First-principles data

When a neutral vacancy on the gallium sublattice (site 4 of 4) in AlGaN2 in Pm (32-atom cell, chemical potentials of the pure elements) is calculated with PBEsol, the defect formation energy is 7.62 eV.
We ran PBEsol on CSi9 (11-20) in R3m (5.5 Å thick) and found that its work function is 5.01 eV.
When wurtzite indium nitride (10-10) in P63mc (9.3 Å thick) is calculated with r2SCAN, the electron affinity is 4.73 eV. Experimentally, InN (P63mc) has an electron affinity of 5.8 eV (approximate value).
We ran PET-OMAD-S (machine-learned potential) on AlN3Sc2 (001) in I4/mmm (6.5 Å thick) and found that its surface energy is 1.08 J/m2.
When Co2NiSi6 (100) in I4/mmm (5.7 Å thick) is calculated with PBEsol (remark: doubtful: it includes the strain energy of another functional's geometry), the surface energy is 1.94 J/m2.
When Ta2WMo3C3N3 in P31m is calculated with rev-vdW-DF2, the density of states within about 0.4 eV of the Fermi level is 0.282 states/eV per atom.
We ran PBEsol on BaS2Te (100) in P-421m (7.2 Å thick) and found that its surface energy is 0.33 J/m2.
When Al2GaP3 (11-20) in P3m1 (7.7 Å thick) is calculated with WC, the ionization energy is 5.65 eV.
We ran GFN1-xTB (tight binding) on a neutral Pd interstitial in Pd in Fm-3m (27-atom cell, from the pure elements) and found that its defect formation energy is 3.54 eV.
When a freestanding sheet of 3R-niobium disulfide in R3m (1L nanosheet) is calculated with PBEsol, the work function is 6.22 eV.
We ran PBEsol on a neutral vacancy on the scandium sublattice (site 2 of 2) in N5Sc4Y in C2/m (30-atom cell, chemical potentials of the pure elements) and found that its defect formation energy is 9.59 eV.
We ran PBEsol on Al4CdPt (11-20) in R-3m (4.3 Å thick) and found that its work function is 4.24 eV.
When the (100) surface of BaFe2PAs in I4mm (3.8 Å film) is calculated with r2SCAN, the net moment is 1.00 μB/atom.
We ran PBEsol on the (10-10) surface of LuF3 (lutetium fluoride) in P-3m1 (16.5 Å thick) and found that its ionization energy is 9.07 eV.
When a neutral interstitial boron atom in OsO2 (osmium dioxide) in P42/mnm (24-atom supercell) is calculated with r2SCAN, the density of states within about 0.4 eV of the Fermi level is 0.393 states/eV per atom.
We ran r2SCAN on CdMg2O4Zn in P3m1 and found that its calculated smallest direct gap is 1.470 eV.
When Cd3SSe2 in P3m1 is calculated with PBEsol, the lattice constant a is 4.247 Å and the lattice constant c is 20.79 Å.
We ran SevenNet-0 (machine-learned potential) on N substituting for O (site 6 of 6) in Hf3ZrO8 in Pmm2 (1 in 16) and found that its substitution energy is 5.13 eV.
We ran HSE06 on a neutral vacancy on the arsenic sublattice (site 3 of 5) in Al4As5B in Cm (30-atom supercell) and found that its calculated widest gap near the Fermi level is 0.445 eV and its calculated gap between filled and empty levels is 0.000 eV.
We ran PET-MAD-S 1.6 (machine-learned potential) on AgBr4Cu3 in P-43m and found that its shear modulus (Hill average) is 6.45 GPa, its Young's modulus (Hill average) is 18.50 GPa, its highest zone-centre vibration of the computed cell is 168.4 cm⁻¹, its energy of mixing from AgBr and CuBr in the F-43m structure is 7.898 meV/atom, its Poisson's ratio (Hill average) is 0.433 and its longitudinal speed of sound in a polycrystal is 3.212 km/s.
When a neutral interstitial copper atom in Y2O2Se (yttrium oxyselenide) in P-3m1 (30-atom supercell) is calculated with PBE, the calculated widest gap near the Fermi level is 1.697 eV and the calculated gap between filled and empty levels is 0.000 eV.
When Al2Ga2InN6Y in P1 is calculated with PBEsol, the static permittivity is 11.9.
When AgAl2Co in P4/mmm is calculated with LDA (remark: doubtful: it includes the strain energy of another functional's geometry), the energy of formation is -0.39 eV/atom.
We ran PBE on a neutral interstitial fluorine atom in C2MoSi in P-4m2 (+1% biaxial strain in the (001) plane of the ordered structure, 32-atom supercell, referenced to the pure elements) and found that its defect formation energy is 0.09 eV.